Calculated properties

PBE0-D3(BJ)/SMD//B3LYP-D4 run on aqueous cleavage of the Si-O bond of Si(OH)F2-OH by F⁻ with NH4⁺, extra explicit H2O: 3, etchant: 1 mol/L, preassociated, mechanism: associative (remark: this method missed its lab check; the change with temperature is unreliable) finished: log10(k_Eyring/s⁻¹) per bond at 80 °C with 1 mol/L pre-associated etchant = 5.4
r2SCAN run on amorphous In-Ga-Zn oxide (In:Ga:Zn = 4:1:1), O atom (bonded to 4 In; 2.60 Å from the defect) at an O vacancy holding two H (charge +2; as one H on metal and a hydroxyl; the missing O was bonded to 4 In; nearest metals In at 2.1 Å, In at 2.3 Å, In at 2.5 Å, In at 2.6 Å and Ga at 3.3 Å) (remark: not checked against measurements; a learned potential made the glass; without the cell's charged background, about 0.2 eV higher per unit of positive charge; with the core hole its sign may differ) finished: initial-state oxygen 1s core-electron binding energy minus its mean value in the film without defects = 0.33 eV, O 1s binding energy shift in the initial-state approximation, relative to the same atom without the defect = 0.39 eV
r2SCAN run on indium zinc oxide (amorphous, 1 In per 3 Zn), In atom (bonded to 6 O at 2.16 to 2.31 Å), pristine, quenched model 6 (remark: such values missed their lab check, which had only other elements; a learned potential made the glass) finished: ¹¹⁵In NQCC (C_Q) = 77 MHz, EFG tensor asymmetry = 0.43
r²SCAN on r²SCAN+rVV10 geometries run on clean rutile TiO₂(110) surface, C atom (in C2H5Zn; bonded to 2 H, C and Zn) of the adsorbed product of the step ZnEt2 → ZnEt* + Et*, adsorbed at a surface density of 0.87 × 10¹⁴ per cm² (remark: the product may have lower forms) finished: ground-state Bader charge of C = -0.23 e, Bader charge on C in the core-hole state, including the charge of the hole = -1.13 e, increase in the adsorbate's Bader electron population with the core hole (an overestimate of the charge transfer) = 0.19